DFT results

r²SCAN predicts that the (110) surface of V4MoIr5 in P4/mmm (3.9 Å film) has a surface energy of 3.09 J m-2.

PBEsol predicts that the (110) facet of Fr2PdH6 in Fm-3m (6.4 Å thick layer) has a surface energy of 0.15 J m-2.

SevenNet-0 (machine-learned potential) gives the (101) facet of La2Zr2O5Te2 in I4/mmm (4.1 Å thick layer) a surface energy of 0.55 J m-2.

PBEsol predicts that the (110) facet of Ca5PdAu4 in P4/mmm (10.0 Å thick layer) has a surface energy of 0.73 J m-2.

r²SCAN gives the (100) facet of Rb2CuAuCl6 in I4/mmm (14.0 Å thick layer) a surface energy of 0.16 J m-2.

HSE12s predicts that the (100) facet of ScRhSi3 in Cmmm (7.8 Å thick layer) (remark: doubtful: it includes the strain energy of another functional's geometry) has a surface energy of 1.61 J m-2.

r²SCAN gives the (10-10) facet of Pd2Au3CuSn6 in P-3m1 (3.6 Å thick layer) a surface energy of 0.71 J m-2.

r²SCAN+D3(BJ)-ATM gives the (10-10) facet of ScV2B6 in P6/mmm (18.1 Å thick layer) a surface energy of 4.34 J m-2.

PET-OMat-S (machine-learned potential) gives the (010) facet of Sr3Cu2Ge3 in Cmcm (11.4 Å thick layer) a surface energy of 0.61 J m-2.

HSE06 gives the (100) surface of Ta3Pd in Cmmm (10.3 Å film) (remark: doubtful: it includes the strain energy of another functional's geometry) a surface energy of 2.70 J m-2.

LDA predicts that the (11-20) facet of ordered Mg0.8Zn0.2Se in R3m (4.1 Å thick layer) (remark: doubtful: it includes the strain energy of another functional's geometry) has a surface energy of 0.52 J m-2.

r²SCAN predicts that the (110) surface of Zr4AgZn in P4/mmm (9.2 Å film) has a surface energy of 1.78 J m-2.